| crystal | space group | case | theory | remark | result |
|---|---|---|---|---|---|
| monoclinic GaPt2Si(001) surface | P21/m, No. 11 | t_film = 12.5 Å | WC | - | density of electronic states g(E) within roughly 0.2 eV on either side of the Fermi level 0.319 states/eV per atom |
| tetragonal Er2Ba3O5Cl2 | I4/mmm, No. 139 | V_Ba^{0} center (12-fold site), 24-site supercell | DFT-PBEsol | - | M_tot per cell 14 Bohr magnetons; highest spin magnetic moment among all atomic sites 2.997 Bohr magnetons |
| In3Ga3SSe5 | Cm | - | r²SCAN+rVV10 | - | enthalpy of formation -0.66 eV/atom |
| Nb3Ru4Cu | I4/mmm | neutral Nb vacancy (8-fold site), 32-atom cell, from the pure elements | DFT-PBEsol | - | E_f 3.29 eV |
| La3Rh2Pt7 | C2/m | neutral Pt vacancy (6-fold site), 36-atom cell, from the pure elements | r²SCAN+rVV10 | - | E_f 2.23 eV |
| tetragonal Ba2SrNBi | P4/mmm, No. 123 | - | hybrid DFT (HSE06) | doubtful | theoretical max. energy gap near E_F 0.257 eV |
| Cs2RbTaS2Se2 | Fmm2 | - | DD-r²SCANH | - | theoretical energy gap 4.36 eV |
| tetragonal InPt2Mg | P4/mmm, No. 123 | Pb_In center, substituted fraction x = 1/8 | hybrid DFT (HSE06) | - | density of electronic states g(E) within roughly 0.4 eV on either side of the Fermi level 0.242 states/eV per atom |
| trigonal Cu2CaSrAs2 | P-3m1, No. 164 | V_Cu^{0} center, 24-site supercell | hybrid DFT (HSE06) | - | theoretical max. energy gap near E_F 0.480 eV; theoretical ε(lowest unoccupied) − ε(highest occupied) 0.000 eV |
| Ag2AlGaSSe3 | P1 | - | HSEsol | - | theoretical energy gap 1.96 eV |
| monoclinic MoV10(100) surface | C2/m, No. 12 | t_film = 10.6 Å | DFT (r2SCAN) | - | work function Φ 3.63 eV |
| Hf2ZrS3Se3 | Cm | - | MACE-MPA-0 (machine-learned potential) | doubtful: it includes the strain energy of another functional's geometry | excess enthalpy over a mechanical mixture of Cm HfSSe and Cm ZrSSe -0.739 meV per atom |